Calculations on a nitrogen–hydrogen defect pair (N$_{\mathrm{B}}$–H$_{\mathrm{i}}$) in h-boron nitride (at the measured lattice, charge 0, spin 1/2, about Cs symmetry, nucleus: B with 3 N at 1.42 to 1.46 Å, 2.92 Å from the atom with the most spin, mean of 2 alike) with PBEsol on HSE06 geometries yield a ¹¹B isotropic HFCC of -0.14 MHz, a ¹¹B anisotropic hyperfine constant b (A∥ = a + 2b) of 0.77 MHz, a C$_Q$(¹¹B) of 3.47 MHz and a Voronoi spin population of the atom of 0.008 electrons.